compound  symmetry  case  theory  result  experimental value
lithium arsenide (Li<sub>3</sub>As)  P6<sub>3</sub>/mmc, no. 194  -  r2SCAN  E<sub>form</sub> -0.82 eV per atom  formation enthalpy -0.881 eV/atom
monazite-type bismuth phosphate  P2<sub>1</sub>/c, no. 14  -  r2SCAN  c<sub>v</sub> at 298 K 0.338 J g⁻¹ K⁻¹  -
Ba<sub>2</sub>CdBr<sub>6</sub>  P2<sub>1</sub>/c, no. 14  -  r2SCAN+rVV10  Ba a-axis RMS displacement at 298 K 0.159 Å; RMS atomic displacement (Ba, b axis, 298 K) 0.129 Å; rms displacement of Ba along c at 298 K 0.144 Å; Cd a-axis RMS displacement at 298 K 0.156 Å; RMS atomic displacement (Cd, b axis, 298 K) 0.144 Å; rms displacement of Cd along c at 298 K 0.147 Å  -
BaSr<sub>3</sub>Ti<sub>4</sub>O<sub>12</sub>  P4/mmm, no. 123  mobile electrons  r2SCAN with spin–orbit coupling  largest ratio of power factor to scattering time at 300 K 25 ×10¹⁰ W/(m K² s); largest ratio of power factor to scattering time at 600 K 65 ×10¹⁰ W/(m K² s); largest ratio of power factor to scattering time at 900 K 98 ×10¹⁰ W/(m K² s)  -